Computed values

TaRhCo2 [P4/mmm] / SevenNet-l3i5 (machine-learned potential) / formation energy -0.34 eV per atom